We ran MS2 on the B1 rubidium chloride(001) surface (6.7 Å film) and found that its ionisation energy is 6.18 eV.
We ran DFT (r2SCAN) on the (11-20) surface of PdHfO3 (R-3) (8.2 Å film) (remark: doubtful: the cells may differ in a second way, such as a distortion that only some of them made, so their differences needn't come from the stated change) and found that its ionisation energy is 6.08 eV.
When the In3NPSb(11-20) surface (P3m1) (6.1 Å film) is calculated with DFT (PBEsol), the ionisation energy is 4.67 eV.
When the K2HgO2(100) surface (I4/mmm) (7.8 Å film) is calculated with HSE06@PBE, the ionisation energy is 4.10 eV.
When the Sn2PbSeTe2(11-20) surface (P3m1) (6.6 Å film) is calculated with RPBE, the ionisation energy is 4.26 eV.
When the matlockite PbFCl(100) surface (P4/nmm) (8.0 Å film) is calculated with DFT (LDA), the ionisation energy is 6.83 eV.
When the (10-10) facet of thallium bismuth telluride (TlBiTe2) (R-3m) (7.9 Å film) is calculated with HSE03 (remark: doubtful: the step to a band edge, which was taken from another method's bands, may not hold here), the ionisation energy is 4.68 eV.
When the Cd2HgSeTe2(11-20) surface (P3m1) (6.8 Å film) is calculated with DFT (r2SCAN), the ionisation energy is 5.50 eV.
We ran RPBE on a two-dimensional crystal of gallium telluride (GaTe) and found that its ionisation energy is 5.12 eV.
When the rock salt lead selenide(001) surface (12.2 Å film) is calculated with DFT (PBE), the ionisation energy is 4.55 eV.
We ran rev-vdW-DF2 on a two-dimensional crystal of rhombohedral boron nitride (1 layer) and found that its ionisation energy is 5.97 eV.
We ran HSE06@PBE on a (110) film of InSb (about 9 Å thick) and found that its ionisation energy is 4.77 eV.
We ran DFT (LDA) on a two-dimensional crystal of ordered SnS0.5Se0.5 (remark: doubtful) and found that its ionisation energy is 4.57 eV.
Experimentally, the (110) surface of GaSb (F-43m) has an ionisation energy of 4.79 eV (single crystal, (110) face, 1x1 surface). When the zinc blende gallium antimonide(110) surface (F-43m) (13.0 Å film) is calculated with PBEsol+D3(BJ), the ionisation energy is 4.40 eV.
When the CuPt-ordered In0.5Ga0.5As(11-20) surface (R3m) (4.2 Å film) is calculated with DFT (PBEsol), the ionisation energy is 5.21 eV.
We ran DFT (PBEsol) on a two-dimensional crystal of ordered Mo0.75W0.25S2 and found that its ionisation energy is 5.92 eV.